Calculated properties

HfO<sub>2</sub> (amorphous, 6.7 surface OH per nm²), C atom (in C3H7Cl2Si; bonded to 2 H, C and Si) of reacted Si(nPr)Cl3 (split into C3H7Cl2Si (on O) and Cl (on Hf)), coverage 0.84 per nm² by r2SCAN ΔSCF on r2SCAN+rVV10 geometries (remark: not checked against measurements; one small patch, and a learned potential made the glass; other products may be lower) → core-level C 1s binding-energy shift (relative to C bonded to 2 H, C and Si in gaseous Si(nPr)Cl3) -1.72 eV, initial-state part of the C 1s shift (relative to C bonded to 2 H, C and Si in gaseous Si(nPr)Cl3) -0.90 eV, final-state (screening) part of the C 1s shift (relative to C bonded to 2 H, C and Si in gaseous Si(nPr)Cl3) -0.82 eV
clean (110) surface of molybdenum, C atom (bonded to H, O and 2 C) of intact adsorbed AlMe2(OiPr), coverage 0.89 per nm² by r2SCAN ΔSCF on r2SCAN+rVV10 geometries (remark: not checked against measurements; at best metastable, as a reacted form is lower) → core-level C 1s binding-energy shift (relative to C bonded to H, O and 2 C in gaseous AlMe2(OiPr), after adding the adsorbate-free surface's work function) -0.92 eV, initial-state part of the C 1s shift (relative to C bonded to H, O and 2 C in gaseous AlMe2(OiPr), after adding the adsorbate-free surface's work function) 1.65 eV, final-state (screening) part of the C 1s shift (relative to C bonded to H, O and 2 C in gaseous AlMe2(OiPr), after adding the adsorbate-free surface's work function) -2.57 eV
bare Si(100), with buckled dimers (p(2×2)), C atom (bonded to 2 H and 2 C; 2.9 Å above the adsorbate-free surface's top heavy atom) of intact adsorbed BuSH, coverage 0.85 per nm² by r2SCAN ΔSCF on r2SCAN+rVV10 geometries (remark: not checked against measurements) → core-level C 1s binding-energy shift (relative to C bonded to 2 H and 2 C in gaseous BuSH, 1.52 and 1.53 Å from its heavy neighbours) -0.53 eV, initial-state part of the C 1s shift (relative to C bonded to 2 H and 2 C in gaseous BuSH, 1.52 and 1.53 Å from its heavy neighbours) 0.96 eV, final-state (screening) part of the C 1s shift (relative to C bonded to 2 H and 2 C in gaseous BuSH, 1.52 and 1.53 Å from its heavy neighbours) -1.49 eV
amorphous Si<sub>3</sub>N<sub>4</sub> (NH<sub>2</sub>: 4.3 nm⁻², NH: 4.3 nm⁻²), C atom (in C2H4; bonded to 2 H and C, and to Si of the surface) of reacted C2H4 (inserted into a surface Si-N bond), coverage 0.86 per nm² by r2SCAN ΔSCF on r2SCAN+rVV10 geometries (remark: not checked against measurements; one small patch, and a learned potential made the glass; the surface is metastable, as it has a lower form; other products may be lower) → BE(C 1s) − BE(C 1s, C bonded to 2 H and C in C<sub>2</sub>H<sub>4</sub> gas) -2.91 eV, initial-state contribution to the C 1s core-level shift relative to C bonded to 2 H and C in gas-phase C<sub>2</sub>H<sub>4</sub> -1.19 eV, relaxation contribution to the C 1s chemical shift, referenced to carbon bonded to 2 H and one C in the free C<sub>2</sub>H<sub>4</sub> molecule -1.72 eV
bare CoSi2(111), ending in a Si-Co-Si trilayer, C atom (bonded to 2 O and C) of intact adsorbed EtCOOH, coverage 0.91 per nm² by RPBE ΔSCF on r2SCAN+rVV10 geometries (remark: not checked against measurements; at best metastable, as a reacted form is lower) → ΔBE (C 1s, adsorbate-free surface WF added) vs. C bonded to 2 O and C in EtCOOH gas -2.21 eV
clean NiAl(110), C atom (bonded to H, 2 C and Mg; one of 5 alike) of intact adsorbed MgCp2, coverage 1.08 per nm² by r2SCAN ΔSCF on r2SCAN+rVV10 geometries (remark: not checked against measurements; partly dissociated, with a bond stretched by over 18%) → core-level C 1s binding-energy shift (relative to C bonded to H, 2 C and Mg in gaseous MgCp2, after adding the adsorbate-free surface's work function) -0.95 eV, initial-state part of the C 1s shift (relative to C bonded to H, 2 C and Mg in gaseous MgCp2, after adding the adsorbate-free surface's work function) 0.77 eV, final-state (screening) part of the C 1s shift (relative to C bonded to H, 2 C and Mg in gaseous MgCp2, after adding the adsorbate-free surface's work function) -1.72 eV
clean (0001) surface of cobalt, C atom (in C2H5S; bonded to 3 H and C) of reacted EtSH (split into C2H5S (on Co) and H (on Co)), coverage 1.19 per nm² by r2SCAN ΔSCF on r2SCAN+rVV10 geometries (remark: not checked against measurements; other products may be lower; the hole is probably overscreened in this small cell) → core-level C 1s binding-energy shift (relative to C bonded to 3 H and C in gaseous EtSH, after adding the adsorbate-free surface's work function) -1.07 eV, final-state (screening) part of the C 1s shift (relative to C bonded to 3 H and C in gaseous EtSH, after adding the adsorbate-free surface's work function) -2.11 eV
(0001) face of wurtzite-structure ZnO after hydroxylation, carrying 5.6 OH bridges per nm², C atom (in C2H5O3Zn; bonded to 2 H, O and C) of the adsorbed product of the step O-ZnEt* + O3 → O-Zn(OOOEt)* (earlier: ZnEt2 binds at O-H and loses Et as C2H6), coverage 0.92 per nm² by r2SCAN ΔSCF on r2SCAN+rVV10 geometries (remark: not checked against measurements; the slab has an unscreened polarization field; the product may have lower forms) → core-level C 1s binding-energy shift (relative to C bonded to 3 H and C in gaseous ZnEt2) -0.62 eV, initial-state part of the C 1s shift (relative to C bonded to 3 H and C in gaseous ZnEt2) 0.51 eV, final-state (screening) part of the C 1s shift (relative to C bonded to 3 H and C in gaseous ZnEt2) -1.13 eV